At the r2SCAN+rVV10 level, free-standing TiO<sub>2</sub> in the rutile structure (P42/mnm, (001) slab, thickness = 10 cation layers) (pristine surfaces, ε<sub>biaxial</sub> = +2%) (remark: this method missed its lab check) shows a (d_7,8 − d<sub>bulk</sub>)/d<sub>bulk</sub> for cation planes numbered from the face with higher E<sub>vac</sub> of -29.2 %, a (d_8,9 − d<sub>bulk</sub>)/d<sub>bulk</sub> for cation planes numbered from the face with higher E<sub>vac</sub> of 39.9 % and a (d_9,10 − d<sub>bulk</sub>)/d<sub>bulk</sub> for cation planes numbered from the face with higher E<sub>vac</sub> of -44.8 %. At the LAK ΔSCF on r2SCAN geometries level, an O atom (neighbours Zn at 1.95 Å (which has 4 O), Zn at 1.96 Å (4 O), Zn at 2.05 Å (4 O), In at 2.23 Å (6 O); 2.9 Å from the defect) at an O vacancy (charge +2; the missing O was bonded to 2 In and 2 Zn; nearest metals In at 2.0 Å, Zn at 2.3 Å, Zn at 2.3 Å, In at 3.0 Å and Zn at 3.4 Å) in amorphous In-Ga-Zn-O (In:Ga:Zn = 3:1:1) (remark: not checked against measurements; a learned potential made the glass; includes a lasting rearrangement of the glass; without the cell's charged background, about 0.2 eV higher per unit of positive charge) shows a ΔBE(O 1s) relative to the O mean in the defect-free film of 0.51 eV. At the DFT-r2SCAN level, an O atom (neighbours Ga at 1.89 Å (which has 5 O), In at 2.15 Å (4 O), In at 2.22 Å (6 O); 3.09 Å from the defect) at an O vacancy (charge +1; the missing O was bonded to 1 In, 1 Ga and 1 Zn; nearest metals Ga at 1.7 Å, In at 2.0 Å, Zn at 2.3 Å, In at 3.2 Å and Zn at 3.4 Å) in amorphous In-Ga-Zn oxide (In:Ga:Zn = 4:2:3) (remark: not checked against measurements; a learned potential made the glass; this form is never the stable one in HSE06) shows a ¹⁷O isotropic hyperfine coupling constant of -47.7 MHz, a ¹⁷O HFC tensor principal value of least magnitude of -31.2 MHz, a principal ¹⁷O HFCC (middle in magnitude) of -31.2 MHz and a principal value of A(¹⁷O) with the largest magnitude of -80.6 MHz. According to RPBE ΔSCF on r2SCAN+rVV10 geometries, an S atom (bonded to 2 H, and to 2 Ni of the surface) of intact adsorbed H2S on bare NiSi(010), in the setting Pnma, whose b is the shortest axis (coverage 0.89 per nm²) (remark: not checked against measurements; the thin slab distorts; the surface is metastable, as it has a lower form; at best metastable, as a reacted form is lower; a bond of the surface opens) has a XPS chemical shift of S 2p3/2 vs. S bonded to 2 H in H<sub>2</sub>S(g) (adsorbate-free surface work function added) of -1.35 eV. At the LC-ωPBE-D3(BJ)/SMD//B3LYP-D4 level, the aqueous cleavage of the B-O bond of B(OH)2-OSi(OH)3 (a cluster model of borosilicate glass) by F⁻ with NH4⁺ (3 more waters included explicitly, 1 mol dm⁻³ etchant with its components already associated, proceeds associatively) (remark: this method missed its lab check) shows a reactant-complex free energy at 25 °C, referenced to the free reactants of 9.5 kJ mol⁻¹, a Gibbs free energy of the first transition state (B-F bond formation) relative to the separated reactants at 25 °C of 40.6 kJ mol⁻¹, a Gibbs free energy change for forming the intermediate adduct from the separated reactants at 25 °C of 3.9 kJ mol⁻¹, a G<sub>rel</sub>(TS2) at 25 °C (B–O bond rupture, isolated reactants = 0) of 66.3 kJ mol⁻¹ and a free energy of the product complex with respect to the isolated reactants at 25 °C of 8.3 kJ mol⁻¹. At the HSE06 on r2SCAN geometries (VASP) level, interstitial Na at the intrinsic stacking fault on (111) in cubic Si (Fd-3m, No. 227) (q = +1) (remark: not checked against measurements) shows a defect–fault interaction energy at the energetically preferred fault site, negative if attractive of -0.713 eV. According to r2SCAN+rVV10, isolated Pd atom on free-standing monolayer 1H-MoS<sub>2</sub> containing a tilt grain boundary of misorientation angle 21.8° made of 5- and 7-membered rings with S-S homoelemental bonds (at the site where it adsorbs) has a q<sub>Bader</sub>(Pd) of 0.13 e, a shortest Pd-S distance of 2.25 Å and a shortest Pd-Mo distance of 2.68 Å. According to DFT-PBEsol, Ar on Ir's site at the 1/2⟨110⟩ 60° dislocation in cubic Ir (Fm-3m, No. 225) (b = 1/2⟨110⟩, ξ ∥ ⟨110⟩, (111) glide plane, defect repeated periodically every 8.1 Å along the line) has a bulk value of the shortest Ar bond length of 2.76 Å and a Löwdin atomic charge on Ar (bulk) of 0.32 e. According to RPBE-D3//r2SCAN+rVV10, TaF<sub>5</sub> on amorphous HfO<sub>2</sub> with 6.7 OH/nm² (molecular adsorbate, areal density 0.84 nm⁻²) (remark: not checked against measurements; one small patch, and a learned potential made the glass; counts from the monomer, though the vapour can be largely dimers) has an E<sub>ads</sub> (negative for stable adsorption) of -1.50 eV. According to DFT-r2SCAN, the asymmetric 12.7° tilt grain boundary about [110], (-6 6 7)/(-7 7 5) in bcc Mo has a largest void radius, taken to atomic centers with no atomic radius subtracted of 2.09 Å. At the transition-state theory on rev-vdW-DF2//r2SCAN+rVV10 level, the etch step (*O)2SiF(OH) + HCl(g) → (*O)2SiClF + H2O(g) (HCl replacing OH) on SiO<sub>2</sub>(0001) (α-quartz, 9.7 geminal SiOH/nm²) (1.44 nm² surface cell) (remark: r2SCAN+rVV10 missed its lab check on barriers) shows a log10 reaction rate (s⁻¹ per free site, from gas, 1 Torr, 25 °C) of -14.1, a log10 reaction rate (s⁻¹ per free site, from gas, 1 Torr, 250 °C) of -7.3, a log10 reaction rate (s⁻¹ per free site, from gas, 1 Torr, 600 °C) of -3.6, a log10 of the rate constant in s⁻¹ for passage from the adsorbed state through the TS at 25 °C of -8.6, a log10 of the rate constant in s⁻¹ for passage from the adsorbed state through the TS at 250 °C of 0.0 and a log10 of the rate constant in s⁻¹ for passage from the adsorbed state through the TS at 600 °C of 4.6. At the rev-vdW-DF2 level, B-doped W(110) (one substitutional dopant, site 4.4 Å below the surface) (optimized geometry has B off its nominal site) shows a B height above the topmost atoms of the clean surface of -5.04 Å, a distance of B from the ideal lattice position of 0.82 Å, a nearest-neighbor B–W distance of 2.31 Å, a q<sub>Bader</sub>(B) of -0.66 e and a maximum host-atom displacement Δr<sub>max</sub> of 0.07 Å. According to RPBE + defect scattering theory, interstitial C in CaSi2 (R-3m) (remark: not checked against measurements; a host atom left its site as it relaxed) has an orientationally averaged specific residual resistivity (dilute limit) of 108 μΩ cm per at.%. At the ωB97M-V//ωB97X-D3(BJ) level, the gas-phase dissociative electron attachment e⁻ + GeH3(NMe2) → GeH3⁻ + NMe2 (remark: not checked against measurements) shows an E<sub>th</sub> (thermochemical, 0 K) of 1.35 eV. At the DFT-PBEsol level, Mg-doped m-Hf<sub>0.5</sub>Zr<sub>0.5</sub>O<sub>2</sub> (P21/c), 3.12 cat% Mg, with 1.56% compensating O vacancies (Zr<sub>16</sub>Hf<sub>15</sub>MgO<sub>63</sub> SQS supercell, one configuration, matched to the polar phase's (001) plane at -2% biaxial strain, own lowest-energy orientation) (remark: not checked against measurements) shows a total energy relative to the ferroelectric orthorhombic (Pca2_1) film of -41.8 meV per formula unit. According to DFT-PBEsol, the band of the bend of OH bonded to Hf and three Mg (the lower in wavenumber of 2 such; one mode per cell) at the reacting site after the step O-H* + HfCl4 → O-HfCl3* + HCl on hydroxylated MgO(111), with 13.1 bridging OH per nm² (cell area 0.9 nm²) (remark: not checked against measurements; the product may have lower forms) has an out-of-plane IR intensity per cell of 0.0 km/mol.